r2SCAN predicts that non-defect Si–Si bond near the interface of Si(001) covered by Si4O5N2 (0.1 Å into the amorphous Si4O5N2 from interface 2, total charge 0, reaction: Si-Si + HF → Si-F + H-Si) (remark: one path at one site in one model; the reactants have a lower arrangement; only H's modes are counted; not checked against measurements) has a zero-point correction to the forward barrier (with hydrogen) of -0.148 eV, a zero-point correction to the forward barrier (with deuterium) of -0.104 eV, a zero-point correction to the reverse barrier (with hydrogen) of -0.103 eV, a zero-point correction to the reverse barrier (with deuterium) of -0.073 eV, a zero-point correction to the reaction energy (with hydrogen) of -0.045 eV and a zero-point correction to the reaction energy (with deuterium) of -0.032 eV.
r2SCAN predicts that a near-interface Si dangling bond with one Ge and two Si back-bonds under HfO2/SiO2 on Si-strained Si0.75Ge0.25(001) (0.4 Å into the Si0.75Ge0.25 from interface 1, the upper (001) face of Si0.75Ge0.25 against SiO2, total charge 0, reaction: Si• + H2O → Si-OH + H) (remark: one path at one site in one model; the released atom ends up bonded, not free; an end point may not be fully relaxed; the start differs between HSE06 and r2SCAN; only H's modes are counted; not checked against measurements) has a zero-point correction to the forward barrier (with hydrogen) of -0.239 eV, a zero-point correction to the forward barrier (with deuterium) of -0.169 eV, a zero-point correction to the reverse barrier (with hydrogen) of -0.109 eV, a zero-point correction to the reverse barrier (with deuterium) of -0.077 eV, a zero-point correction to the reaction energy (with hydrogen) of -0.130 eV and a zero-point correction to the reaction energy (with deuterium) of -0.092 eV.
r2SCAN predicts that a C3≡Si• dangling bond near the SiO2/4H-SiC(11-20) interface (0.8 Å into the 4H-SiC from interface 2, total charge 0, reaction: Si-H → bare Si + H in a nearby bond) (remark: one path at one site in one model; the bonds that change differ from those named; an end point may not be fully relaxed; a higher saddle may be missing; more than one step, with one saddle converged; the path dips below its end; only H's modes are counted; the same calculation in HSE06 missed its lab check) has a zero-point correction to the forward barrier (with hydrogen) of -0.002 eV, a zero-point correction to the forward barrier (with deuterium) of -0.001 eV, a zero-point correction to the reverse barrier (with hydrogen) of -0.020 eV, a zero-point correction to the reverse barrier (with deuterium) of -0.014 eV, a zero-point correction to the reaction energy (with hydrogen) of 0.019 eV and a zero-point correction to the reaction energy (with deuterium) of 0.013 eV.
r2SCAN gives oxygen vacancy near the a-Al2O3/a-In3GaZn2O8 interface (1.7 Å into the amorphous In3GaZn2O8 from interface 2, total charge +1, reaction: H in the O vacancy → the vacancy + H on a nearby anion) (remark: one path at one site in one model; only H's modes are counted; not checked against measurements) a zero-point correction to the forward barrier (with hydrogen) of -0.061 eV, a zero-point correction to the forward barrier (with deuterium) of -0.043 eV, a zero-point correction to the reverse barrier (with hydrogen) of -0.174 eV, a zero-point correction to the reverse barrier (with deuterium) of -0.123 eV, a zero-point correction to the reaction energy (with hydrogen) of 0.113 eV and a zero-point correction to the reaction energy (with deuterium) of 0.080 eV.
r2SCAN predicts that regular O atom near the a-SiO2/a-InGaZnO4 interface (5.6 Å into the amorphous SiO2 from interface 1, total charge +1, reaction: O-H → H on another O, sought towards the channel's middle) (remark: one path at one site in one model; the products have a lower arrangement; only H's modes are counted; not checked against measurements) has a zero-point correction to the forward barrier (with hydrogen) of -0.139 eV, a zero-point correction to the forward barrier (with deuterium) of -0.099 eV, a zero-point correction to the reverse barrier (with hydrogen) of -0.132 eV, a zero-point correction to the reverse barrier (with deuterium) of -0.093 eV, a zero-point correction to the reaction energy (with hydrogen) of -0.007 eV and a zero-point correction to the reaction energy (with deuterium) of -0.005 eV.
r2SCAN predicts that dangling bond on a silicon atom with two Si and one O nearest neighbors, in the vicinity of the interface of the Si(001)/SiO2/HfO2 stack (0.6 Å into the Si from interface 1, the upper (001) face of Si against SiO2, total charge 0, reaction: Si-F + H2O → Si-OH + HF) (remark: one path at one site in one model; only H's modes are counted, with one too many at the saddle; not checked against measurements) has a zero-point correction to the forward barrier (with hydrogen) of -0.088 eV, a zero-point correction to the forward barrier (with deuterium) of -0.062 eV, a zero-point correction to the reverse barrier (with hydrogen) of -0.027 eV, a zero-point correction to the reverse barrier (with deuterium) of -0.019 eV, a zero-point correction to the reaction energy (with hydrogen) of -0.061 eV and a zero-point correction to the reaction energy (with deuterium) of -0.043 eV.
r2SCAN gives an O vacancy near the interface of amorphous Al2O3 on β-Ga2O3(-201) (3.1 Å into the amorphous Al2O3 from interface 1, total charge +1, reaction: H in the O vacancy → the vacancy + H on a nearby anion) (remark: one path at one site in one model; the reactants have a lower arrangement; only H's modes are counted, with one too many at the saddle; not checked against measurements) a zero-point correction to the forward barrier (with hydrogen) of 0.063 eV, a zero-point correction to the forward barrier (with deuterium) of 0.044 eV, a zero-point correction to the reverse barrier (with hydrogen) of -0.069 eV, a zero-point correction to the reverse barrier (with deuterium) of -0.049 eV, a zero-point correction to the reaction energy (with hydrogen) of 0.132 eV and a zero-point correction to the reaction energy (with deuterium) of 0.093 eV.
r2SCAN gives a Si dangling bond (backed by three O) near the interface of SiO2 on Si(001) under 1.5% biaxial tension (3.6 Å into the amorphous SiO2 from interface 2, total charge 0, reaction: Si• + H2 → Si-H + H) (remark: one path at one site in one model; only H's modes are counted; the same calculation in HSE06 missed its lab check) a zero-point correction to the forward barrier (with hydrogen) of -0.119 eV, a zero-point correction to the forward barrier (with deuterium) of -0.084 eV, a zero-point correction to the reverse barrier (with hydrogen) of -0.062 eV, a zero-point correction to the reverse barrier (with deuterium) of -0.044 eV, a zero-point correction to the reaction energy (with hydrogen) of -0.057 eV and a zero-point correction to the reaction energy (with deuterium) of -0.040 eV.